Calculated properties

With HSE06, we obtain for the (10-10) surface of w-BN in P63mc (13.2 Å film) a calculated band gap of 5.26 eV. When bulk BN (phase not stated) is measured, the band gap is 6.4 eV (300 K, indirect).
Calculations on a neutral germanium-site vacancy in Ge<sub>3</sub>N<sub>4</sub> in I-43d (28-site supercell, μ_N at the N-rich limit) with RPBE (remark: doubtful: it includes the strain energy of another functional's geometry) yield a defect formation energy of 7.46 eV.
With PBE, we obtain for a sheet of FeBr3 in R-3 (1 layer) an ionization potential (IP) of 6.41 eV.
With r²SCAN+rVV10, we obtain for the (100) face of lanthanum manganese arsenide (LaMnAs) in P4/nmm (6.0 Å thin film) (remark: doubtful) a WF of 2.67 eV.
Calculations on vanadium at the chromium position in Cl<sub>2</sub>CrInO<sub>2</sub> in Pmm2 (substituted fraction x = 1/4) with rev-vdW-DF2 yield a calculated largest energy gap near the Fermi level of 0.235 eV and a calculated electronic gap between occupied and empty levels of 0.000 eV.
Calculations on the (11-20) face of indium scandium zinc oxide (InScZnO<sub>4</sub>) in R3m (8.5 Å thin film) with PBEsol yield a CBM depth below vacuum of 3.48 eV.
With PBEsol+D3(BJ), we obtain for a neutral phosphorus-site vacancy (next to 3 Al and 1 Ga) in Al<sub>6</sub>BGaP<sub>8</sub> in P-42m (32-atom simulation cell) (remark: doubtful) a total spin moment m<sub>s</sub> of the cell of 0.376 μ_B and a largest local spin magnetic moment μ<sub>spin</sub> of 0.057 μ_B.
With SevenNet-0 (machine-learned potential), we obtain for NaLaHfSnO6 in I-4 an average volume per atom of 13.4 Å3/atom.
Calculations on scandium yttrium gallium nitride (Sc<sub>2</sub>YGaN<sub>4</sub>) in Pmmm with PBEsol (remark: doubtful) yield an effective mass of electrons of 0.21 m_0.
Calculations on Sn3WO8 in Immm with PBEsol (remark: doubtful: the cell and its end members may not have kept one structure) yield a formation energy referenced to the P42/mnm phases of SnO<sub>2</sub> and WO<sub>2</sub> of 54.93 meV atom⁻¹.
Calculations on the (001) surface of Zn2Te3O8 in C2/c (5.8 Å film) with SCAN yield a calculated direct band gap of 3.680 eV.
Calculations on the (001) surface of Si in C2/m (11.1 Å film, hydrogen-capped) with PBE yield a centre-to-centre vertical distance between the film's highest and lowest atoms other than hydrogen of 10.28 Å and a minimum pair distance r<sub>min</sub> (H atoms omitted) of 2.327 Å.
With PBE, we obtain for a neutral zinc-site vacancy (next to 1 S and 3 Se) in SSe<sub>2</sub>Zn<sub>3</sub> in P3m1 (24-atom simulation cell) (remark: doubtful: the moment doesn't fit the electron count, so bands are partly filled on this k-mesh) a total spin moment m<sub>s</sub> of the cell of 0.778 μ_B and a largest local spin magnetic moment μ<sub>spin</sub> of 0.161 μ_B.
With r²SCAN+D3(BJ)-ATM, we obtain for the (10-10) face of copper indium aluminum oxide (Cu<sub>2</sub>InAlO<sub>4</sub>) in P-3m1 (8.0 Å thin film) an ionization potential (IP) of 4.82 eV.
Calculations on GeHf<sub>4</sub>O<sub>12</sub>Zr in I222 with HSE06@PBE yield a calculated band gap of 6.12 eV.
With r²SCAN+D3(BJ), we obtain for Ge2SnSiO8 in P1 an effective mass of electrons of 0.54 m_0.
Calculations on ordered Zr<sub>0.5</sub>Ti<sub>0.5</sub>O<sub>2</sub> in I-4m2 with PBE yield an a-axis length of 3.915 Å, a unit-cell parameter c of 10.23 Å, a crystal density of 4.301 g cm⁻³, a mean NN distance of 1.999 Å and a shortest nearest-neighbor distance of 1.988 Å. In the lab, Zr0.5Ti0.5O2 (orthorhombic, Pbcn) shows a density of 5.15 g/cm³ (theoretical density from unit cell).
Calculations on a vacancy-ordered double perovskite Cl<sub>6</sub>Cs<sub>2</sub>Sn(111) slab in Fm-3m (6.0 Å thin film) with LDA yield an ionization potential (IP) of 6.92 eV.
Calculations on chlorine at the carbon position in CNNb<sub>2</sub> in P-6m2 (substituted fraction x = 1/12) with r2SCAN yield a mean density of states in a window of roughly ±0.4 eV centred on E<sub>F</sub> of 0.432 states/eV per atom.
Calculations on a GeSiW(100) slab in Cmcm (9.3 Å thin film) with MACE-MPA-0 (machine-learned potential) yield a surface energy of 1.58 J m-2.
Calculations on a neutral Al vacancy in K2NaAlF6 in Fm-3m (40-atom cell) with PBEsol yield a total spin moment m<sub>s</sub> of the cell of 3 μ_B and a largest local spin magnetic moment μ<sub>spin</sub> of 0.444 μ_B.
Calculations on the (10-10) surface of Sn3SeTe2 in P-3m1 (15.1 Å film) with PBEsol yield a surface energy of 0.39 J m-2.
With PBE, we obtain for Pd substituting for Ru in B2 ZrRu in Pm-3m (1 in 16) a mean density of states in a window of roughly ±0.4 eV centred on E<sub>F</sub> of 0.429 states/eV per atom.
With SevenNet-l3i5+D3(BJ) (machine-learned potential), we obtain for SSeSn in Pm an average volume per atom of 24.5 Å3/atom.